DFT results

Mn3CoFe6Ni6 intermetallic [I4mm] / GGA-PBEsol / unit-cell parameter a: 4.873 Å / c-axis lattice parameter: 14.74 Å / density: 8.644 g/cm³ / mean nearest-neighbour (NN) spacing: 2.435 Å / min. Mn–1NN distance: 2.437 Å / first-shell Mn bond distance (max.): 2.603 Å